Computed values

| compound | symmetry | system | functional | result | lab value |
|---|---|---|---|---|---|
| monoclinic Ga8Ru3Y3 | C2/m | neutral native gallium interstitial (Ga_i), supercell size: 28 atoms, reference: pure elements | DFT (PBEsol) | E_form 1.39 eV | - |
| trigonal AsBr6CdTl | P312 | - | DD-PBE0 | calculated width of the largest electronic gap close to EF 3.758 eV; calculated E_gap (HOMO-LUMO) 3.758 eV | - |
| tetragonal AsNb2Ta | I-4 | - | DFT (PBEsol) | atomic volume 16.9 A^3/atom | - |
| monoclinic Cu3Pt | C2/m | neutral copper-site vacancy (V_Cu) (site 2 of 3), 32-atom supercell, Cu-rich conditions | r2SCAN meta-GGA | E_form 1.27 eV | - |
| AlC2Zr3 MAX phase | - | chlorine-for-carbon substitution (Cl_C), 1 in every 12 substituted | r2SCAN+D3(BJ)+SOC | density of states N(E) averaged over approximately EF ± 0.4 eV 0.324 states/eV per atom | - |
| rutile SnO2 | P42/mnm | (101) surface, 10.7 Å film | WC | IP 7.21 eV | SnO2 (P42/mnm): ionisation energy 8.6 eV |
| PtPdZn4 | - | (100) film, about 8 Å thick (on the ordered crystal's own axes) | r2SCAN meta-GGA | E_vac − EF 3.89 eV | - |
| hexagonal Al3Ca3NiSi2 | P-62m | (10-10) surface, 17.7 Å thick film | DFT (PBEsol) | surface energy 1.18 J m⁻² | - |